Li4SrN2 [I41/amd], (103) surface / DFT (r2SCAN) / surface energy 0.8 J/m²
LiAgSiF6 [P-31c], (10-10) surface plane / r²SCAN+rVV10 / surface energy 0.4 J/m²
calcium tungstate(114) [#88] / r²SCAN+U / surface energy 0.7 J/m²
Sn$_{5}$Ni$_{5}$Nb$_{4}$(310) [#82], no spin / DFT (r2SCAN) / surface energy 2.0 J/m²
Cu$_{2}$SrO$_{2}$(103) [#141] / DFT (r2SCAN) / surface energy 0.9 J/m²
Na$_{2}$ZnNbP$_{3}$O$_{12}$(11$\bar{1}$) [#9] / DFT (r2SCAN) / surface energy 0.7 J/m²
Nb6RhAu [Pm-3], (321) surface / DFT (r2SCAN) / surface energy 2.5 J/m²
MgZnS2 [Pna21], (100) surface / r²SCAN+rVV10 / surface energy 0.7 J/m²
Ga$_{14}$Sr$_{12}$O$_{33}$(310) [#82] / DFT (r2SCAN) (remark: may be polar) / surface energy 0.9 J/m²
Be$_{8}$Cd$_{15}$AgO$_{24}$(010) [#1] / DFT (r2SCAN) / surface energy 1.0 J/m²
Co$_{12}$Mn$_{5}$Y$_{2}$(21$\bar{3}$1) [#166] / DFT (r2SCAN) / surface energy 1.9 J/m²
Zn$_{3}$Y$_{2}$(121) [#71] / DFT (r2SCAN) / surface energy 1.2 J/m²